compound & symmetry & system & functional & volume per atom [Å^3/atom] \\
\hline
Na2LiSbS4 & No. 82 & I-4 order with 100% unlike pairs & GGA-PBEsol & 23.4 \\